Task: estimate the DFT (LDA) result for MnAsO4 (Cmcm).
Answer: N(E) within ~0.4 eV of E_F 0.159 states/eV per atom and largest local magnetic moment (spin contribution) 3.854 μ_B

Q: What does RPBE give for Al substituting for Ga (site 2 of 2) in ZrGa3 (I4/mmm) (16.7% Al)?
A: The N(E) within ~0.4 eV of E_F is 0.326 states/eV per atom.

Q: What does DFT-PBE give for Ga2InP2Sb (P3m1)?
A: The N(E) within ~0.4 eV of E_F is 0.155 states/eV per atom.

Q: What does DFT-PBEsol give for WN (P63mc)?
A: The N(E) within ~0.4 eV of E_F is 0.657 states/eV per atom.

Task: estimate the WC result for Nb4ZrHfC2N4 (C2/m).
Answer: N(E) within ~0.4 eV of E_F 0.372 states/eV per atom

Task: estimate the DFT (LDA) result for Pd6Si2Ge (P3).
Answer: N(E) within ~0.4 eV of E_F 0.211 states/eV per atom

Q: What does WC give for Al6Cu2Ru (P-3m1)?
A: The N(E) within ~0.4 eV of E_F is 0.389 states/eV per atom.

Q: What does DFT-r2SCAN give for Ti4NbHf3Si8 (Pmm2)?
A: The N(E) within ~0.4 eV of E_F is 0.511 states/eV per atom.

Q: What does DFT (LDA) give for Si substituting for Ge (site 5 of 9) in SnGe9 (Cm) (1 in 27)?
A: The N(E) within ~0.4 eV of E_F is 0.051 states/eV per atom.

Q: What does PBE+D3 give for a neutral Rb vacancy (14-fold site) in Rb2K3Ba3 (Pmma) (32-atom cell)?
A: The N(E) within ~0.4 eV of E_F is 1.155 states/eV per atom.

Q: What does DFT-PBEsol give for Ga3Pt2 (P-3m1)?
A: The N(E) within ~0.4 eV of E_F is 0.220 states/eV per atom.

Task: estimate the r2SCAN+rVV10 result for a Zn_Ga center (next to 3 Ge and 1 Se) in Ga2GeSe (R3m) (substituted fraction x = 1/32).
Answer: N(E) within ~0.4 eV of E_F 0.138 states/eV per atom

Q: What does DFT-PBEsol give for V substituting for Mo (next to 8 Al and 4 Cu) in Mo2CuAl5 (P4/mmm) (12.5% V)?
A: The N(E) within ~0.4 eV of E_F is 0.249 states/eV per atom.

Task: estimate the PBE+D3(BJ) result for ReMoHfWSe8 (Pmm2).
Answer: N(E) within ~0.4 eV of E_F 0.436 states/eV per atom, spin polarization around the Fermi energy 3.04 % and WMo2ReSe8–WHf2ReSe8 mixing energy (Pmm2 endmembers as reference) 39.36 meV per atom

Task: estimate the DFT (LDA) result for a neutral O_i center in ordered Ta0.5Nb0.5N (P-6m2) (supercell of 36 atoms).
Answer: N(E) within ~0.4 eV of E_F 0.084 states/eV per atom

Q: What does DFT-r2SCAN give for A15 IrCr3?
A: The N(E) within ~0.4 eV of E_F is 1.333 states/eV per atom.

Q: What does DFT-PBE give for CuCaP (P63/mmc) (remark: doubtful)?
A: The N(E) within ~0.4 eV of E_F is 0.120 states/eV per atom.

Task: estimate the DFT (LDA) result for 4H-NbSe2 (P-6m2) (remark: doubtful).
Answer: N(E) within ~0.4 eV of E_F 0.705 states/eV per atom

Task: estimate the WC result for a neutral v_Pt center in NiPtSi2 (P4mm) (supercell of 32 atoms).
Answer: N(E) within ~0.4 eV of E_F 0.280 states/eV per atom

Task: estimate the DFT-PBE result for a Ga_Al center (next to 6 Al and 8 Ru) in Al3Ru2 (I4/mmm) (substituted fraction x = 1/15).
Answer: N(E) within ~0.4 eV of E_F 0.319 states/eV per atom

Task: estimate the DFT-r2SCAN result for a neutral C_i center in Zn2HfGe (P4/mmm) (supercell of 32 atoms).
Answer: N(E) within ~0.4 eV of E_F 0.303 states/eV per atom

Task: estimate the DFT-r2SCAN result for InAg4Mg3 (R-3m).
Answer: N(E) within ~0.4 eV of E_F 0.248 states/eV per atom

Task: estimate the DFT-PBEsol result for Ti12BCSi4 (P-62m).
Answer: N(E) within ~0.4 eV of E_F 0.624 states/eV per atom

Task: estimate the rev-vdW-DF2 result for MoNbSe3Te (P3m1).
Answer: N(E) within ~0.4 eV of E_F 0.491 states/eV per atom